Simulation summary

PBEsol on rescaled r2SCAN geometries predicts that the He_i defect in cubic rhodium in Fm-3m (preferred site, He(g) reference state) (remark: not checked against measurements) has a heat of solution without zero-point correction of 5.16 eV and a solution energy E_sol with r²SCAN ZPE of 5.25 eV.
r²SCAN gives an extra Sb atom in amorphous Si2N2O (charge -1, Fermi level at mid-gap, mean over cells' lowest sites) (remark: not checked against measurements; a learned potential made the glass; the guest binds to a flaw of the glass in some cells; the glass settled further in some cells) a formation energy with μ_Sb = E(bulk Sb) of 2.81 eV and a solution energy relative to a free antimony atom of 0.27 eV.